CdO, (10-10) film, about 13 Å thick
functional: hybrid DFT (HSE06)
ionization potential (IP): 6.40 eV

Ti-Sn compound Ti₃Sn (Pm3̄m), bismuth substitutional on titanium, 1 in every 24 substituted
functional: DFT (LDA)
remark: doubtful: it includes the strain energy of another functional's geometry
ΔE_sub: 0.70 eV

SrNiF₄ (strontium nickel fluoride), (010) film, approximately 7 Å thick, indexed in the ordered unit cell, with H on the outermost F sites
functional: HSE12s
maximum atom-resolved spin moment: 1.645 Bohr magnetons

LaFeAl₂O₆ (lanthanum iron aluminum oxide) (R3)
functional: DFT (PBEsol)
remark: not the ground state
B0: 192 GPa

NaCl-type CdSe, sodium substitutional on cadmium, 1 in every 16 substituted
functional: hybrid DFT (HSE06)
calculated maximum gap around the Fermi energy: 0.521 eV
calculated energy of the lowest unoccupied state relative to the highest occupied state: 0.000 eV
experiment: undoped CdSe (hexagonal, P63mc): band gap 1.75 eV

U₂N₂Te (I4/mmm), (101) surface, film 11.0 angstroms in thickness
functional: DFT (PBEsol)
net magnetization: 0.80 μB per atom

Ta-Mo compound TaMo₇ (P4/mmm), neutral molybdenum antisite on the tantalum site, 32-atom simulation cell, Ta-rich chemical potentials
functional: DFT (r2SCAN)
formation energy E_f: 0.62 eV

Ga2TiO5 (Cmcm)
functional: PBEsol+DMFT
maximum long-time d-shell magnetic moment in the paramagnetic phase: 0.000 Bohr magnetons
largest unscreened (instantaneous) d-shell local moment: 1.160 Bohr magnetons

W3MoSSe7 (Pm), neutral Se vacancy (site 6 of 7), 24-atom cell
functional: r2SCAN+rVV10
average outward displacement of the defect's nearest neighbors: -0.049 angstrom
maximum displacement of a host atom from its unrelaxed position: 0.061 angstrom

Ba5Ga5Si (P-6m2), neutral Si interstitial, 33-atom cell, from the pure elements
functional: DFT (r2SCAN)
formation energy E_f: 0.33 eV

CdHgS2 (Pmc21), (010) surface, 21.5 Å film
functional: PBEsol+D3(BJ)
ionization potential (IP): 5.87 eV

Bi₁₁SnSe₉O₁₂ (Amm2)
functional: DFT (r2SCAN)
cell parameter a: 8.363 angstrom
b-axis lattice constant: 11.54 angstrom
c lattice constant: 13.86 angstrom

V-Pt-Ni compound VPt₄Ni₃ (I4/mmm)
functional: DFT (PBEsol)
density of states within about 0.4 eV of the Fermi energy: 1.293 states/eV per atom
spin polarization near EF: -16.10 %
maximum atom-resolved spin moment: 0.406 Bohr magnetons

Ir₄Sb₄TeS₃ (R3)
functional: hybrid DFT (HSE06)
hole eff. mass (directional harmonic avg.): 0.392 m₀
alloy formation enthalpy from the P213 parent compounds IrSbTe and IrSbS: 55.67 meV atom⁻¹

TiHf₃S₅Se₃ (Cm), sheet, 2-layer-thick film
functional: rVV10
electron affinity (EA): 5.48 eV

Nb7C3N4 (P-6m2), B substituting for C (site 2 of 2), 11.1% B
functional: DFT (r2SCAN)
density of states within about 0.4 eV of the Fermi energy: 0.479 states/eV per atom

TiMnIrGe (titanium manganese iridium germanide) (F4̄3m), neutral titanium vacancy defect, 32-atom supercell
functional: DFT (r2SCAN)
remark: doubtful: the moment doesn't fit the electron count, so bands are partly filled on this k-mesh
M_tot per cell: 4.222 Bohr magnetons
maximum atom-resolved spin moment: 1.840 Bohr magnetons

Ti5Pd (P4/mmm)
functional: DFT (r2SCAN)
density of states within about 0.2 eV of the Fermi energy: 1.154 states/eV per atom

TiNa₂TeO₆ (R3̄), (112̄0) surface, film 8.1 angstroms in thickness
functional: r2SCAN+D3(BJ)-ATM
ionization potential (IP): 7.07 eV

ZrTi₂VSi₈ (zirconium titanium vanadium silicide) (Amm2)
functional: DFT (PBEsol)
density of states within about 0.4 eV of the Fermi energy: 0.402 states/eV per atom

Hg₅CdSeTe₅ (P1)
functional: DFT (r2SCAN)
cell parameter a: 4.599 angstrom
b-axis lattice constant: 7.974 angstrom
c lattice constant: 12.18 angstrom

ScCo₄Sn₂Ge₄ (scandium cobalt tin germanide) (I4̄2m), (100) surface, film 9.7 angstroms in thickness
functional: hybrid DFT (HSE06)
calculated energy gap: 0.00 eV

V-Mo compound V₄Mo₅ (I4/mmm), (100) surface, film 9.1 angstroms in thickness
functional: hybrid DFT (HSE06)
calculated energy gap: 0.00 eV

W-Mo compound W₅Mo (C2/m), (100) surface, film 9.5 angstroms in thickness
functional: DFT (r2SCAN)
calculated energy gap: 0.00 eV